TiSi2-type titanium digermanide, -1% biaxial strain in the (001) plane
functional: LDA
calculated band gap: 0.00 eV
measured: unstrained TiGe2 (Fddd): band gap = 0 eV (metallic, no gap)

NaLiBe2Sb2 (P-3m1), +1.2% uniaxial strain along [11-20]
functional: PET-OMAD-S (machine-learned potential)
lowest zone-center optical phonon frequency (negative if imaginary): 51.58 cm^-1

Mg2Al2Te4Se (P-3m1), +1% uniaxial strain along [1-100]
functional: r2SCAN+rVV10
ΔE vs. the undeformed cell: 0.565 meV per atom
uniaxial stress σ (positive in tension): 0.637 GPa

SrSb (Immm, orthorhombic)
functional: WC
D(E) averaged from about 0.2 eV below to about 0.2 eV above EF: 0.231 states/eV per atom
mean magnitude of the group velocity on the Fermi surface: 3.518 10⁵ m/s

Mg₃HgO₄ (P-6m2, hexagonal)
functional: HSE06
calculated minimum direct band gap: 1.111 eV

In₃AlPAs₃ (R3m, rhombohedral), -3% uniaxial strain along [1-100]
functional: LDA
remark: doubtful: the gap is so narrow that the bands may be crossed or inverted
calculated minimum direct band gap: 0.101 eV

Ti₂Ru₃Bi₂ (R3m, rhombohedral)
functional: PBEsol
calculated minimum direct band gap: 0.422 eV

ZnFeSe2 (P-4m2)
functional: LDA+SOC
remark: not the ground state
calculated band gap: 0.00 eV